First-principles data

* SrCa3Au4 in P3m1: BLYP (remark: doubtful: it includes the strain energy of another functional's geometry) E_form -0.75 eV per atom
* Ta7CrAu4 in I4mm: PET-OMat-S (machine-learned potential) E_form -0.06 eV per atom
* Pd5ZnSb in P4/mmm: HSE06 (remark: doubtful: it includes the strain energy of another functional's geometry) E_form -0.59 eV per atom
* calcium zirconium trioxide in Cmcm: r²SCAN E_form -3.61 eV per atom [observed: CaZrO3 (perovskite, Pnma): formation enthalpy -1766.9 kJ/mol (298.15 K)]
* Zr3Pd4P4 in I-42m: r²SCAN E_form -0.91 eV per atom
* W6CoPtNi4 in Amm2: HSE06 (remark: doubtful: it includes the strain energy of another functional's geometry) E_form 0.19 eV per atom
* Ba2SrGaO in P4/mmm: PBEsol E_form -1.22 eV per atom
* Fe2Ru4InGa in P4/mmm: r²SCAN (remark: doubtful: it includes the strain energy of another functional's geometry) E_form -0.07 eV per atom
* CuAgSi4As6 in Cm: SG4 E_form 0.03 eV per atom
* SnReSe4 in C2/m: LDA (remark: doubtful: it includes the strain energy of another functional's geometry) E_form -0.14 eV per atom
* MgTi3Ni4 in R-3m: PBEsol E_form -0.35 eV per atom
* ordered Mn8Sn0.5Ge0.5 in C2/m: r2SCAN+rVV10 (remark: doubtful: it includes the strain energy of another functional's geometry) E_form 0.44 eV per atom
* GaBAs2 in Aem2: rev-vdW-DF2 E_form 0.36 eV per atom
* Pb3Nb2SnO9 in P-3m1: MACE-MPA-0 (machine-learned potential) E_form -1.86 eV per atom
* Sn2Mg2SSe3 in P3m1: PET-OMAD-S (machine-learned potential) E_form -0.69 eV per atom
* ZrNbIr10 in C2/m: vdW-DF-cx (remark: doubtful: it includes the strain energy of another functional's geometry) E_form -0.42 eV per atom
* CsNaPo in P4/nmm: PET-MAD-S 1.6 (machine-learned potential) E_form -1.11 eV per atom
* dicobalt phosphide in I4/mmm: r2SCAN+rVV10 E_form -0.48 eV per atom [observed: Co2P (Pnma): formation enthalpy -196 kJ/mol (298 K)]
* Cd2Hg3S4Se in Imm2: PBEsol+D3(BJ) (remark: doubtful: it includes the strain energy of another functional's geometry) E_form -0.35 eV per atom
* HgP2 in R3m: HSE06 (remark: doubtful: it includes the strain energy of another functional's geometry) E_form 0.03 eV per atom
* Ag2CuSn2 in I4/mmm: r²SCAN E_form 0.16 eV per atom
* LaAsO3 in R3m: HSE06 E_form -2.45 eV per atom
* RuCo6Ag3 in P3m1: r²SCAN (remark: doubtful: it includes the strain energy of another functional's geometry) E_form 0.27 eV per atom
* Ti5Tl3 in Cmmm: PET-OMat-S (machine-learned potential) E_form 0.09 eV per atom